DFT results

F segregated at the Σ7 (321)[-111] symmetric tilt grain boundary in fcc Ir, 0.83 nm² per solute atom by RPBE (remark: the same calculation in r2SCAN missed its lab check) -> segregation energy from a substitutional site in bulk Ir (negative if bound) (most stable site) -1.54 eV